Computed values

1. NbMoAuAl5 (Pmm2): r²SCAN elastic Debye temperature 488.0 K
2. Nb4Ga3Al (Pmm2, no. 25): PBEsol elastic Debye temperature 422.3 K
3. Co2N (Pnnm, no. 58): r²SCAN elastic Debye temperature 545.9 K
4. GaSbO4 (Pnc2): r²SCAN elastic Debye temperature 605.8 K